Simulation summary

formula & space group & system & functional & result \\
\hline
Sr₂MgAs₂ & Ibam, orthorhombic & - & Boltzmann equation in r2SCAN+rVV10 & off-diagonal fraction κ_OD/κ_L at 300 K (BTE, r2SCAN) 6.08 %; κ_L,max/κ_L,min (r2SCAN+vdW, 300 K) 1.59; lattice thermal conductivity along the least conductive direction at 300 K (dispersion-corrected r2SCAN) 2.06 W m⁻¹ K⁻¹; mean phonon Γ/ω (r2SCAN+vdW, 300 K) 1.7 %; direction-averaged lattice contribution to the thermal conductivity at 300 K from Boltzmann transport theory at the r2SCAN level 2.63 W m⁻¹ K⁻¹ \\
Al₈SbP₇ & F4̄3m, cubic & - & Boltzmann equation in r2SCAN & r2SCAN Boltzmann-transport lattice thermal conductivity anisotropy (highest/lowest direction) at 300 K 1.00; lattice thermal conductivity along the least conductive direction at 300 K (BTE, r2SCAN) 43.84 W m⁻¹ K⁻¹; mean phonon Γ/ω at 300 K (r2SCAN BTE) 0.32 %; orientationally averaged κ_lat at 300 K from r2SCAN 43.8 W m⁻¹ K⁻¹ \\
Os2Al3 & I4/mmm & - & r2SCAN+rVV10 & mass per unit volume 11.28 g/cm^3; decomposition energy ΔE_d (compound minus competing phases) 17 meV per atom; energy of cohesion 6.22 eV per atom; density of states at the Fermi level 0.30 per eV per atom \\
behierite (tantalum borate) & - & - & HSE06, on the structure from r2SCAN, of the electrons alone, at long wavelengths & HSE06 birefringence 0.017; refractive index n (HSE06) 2.117 \\
HfCuSi₂ & P4/nmm, tetragonal & - & DFT (r2SCAN) & magnetic moment per atom 0.00 μB/atom \\
Mg8V5O16 & P-1 & - & r2SCAN+U & magnetic moment per atom 0.00 μB/atom \\
inverse spinel zinc orthostannate & Imma, orthorhombic & - & r2SCANh & ε_s 10.5 \\
UNiAs₂ & P4/nmm, tetragonal & (112) surface plane & DFT (r2SCAN) & γ_surf 1.21 J m-2 \\
Ti₈C₃N₂ & C2/m, monoclinic & - & DFT (r2SCAN) & magnetic moment per atom 0.00 μB/atom \\
Ce₆HoO₁₂ & R3̄, rhombohedral & (145̄0) surface plane & DFT (r2SCAN) & γ_surf 1.00 J m-2 \\
Mn₃Ir₅ & Cmmm, orthorhombic & - & DFT (r2SCAN) & modulus of rigidity 156 GPa; modulus of elasticity in tension 388 GPa \\
BaGaF₅ & P2₁2₁2₁, orthorhombic & - & DFT (r2SCAN) & modulus of rigidity 26 GPa; modulus of elasticity in tension 66 GPa \\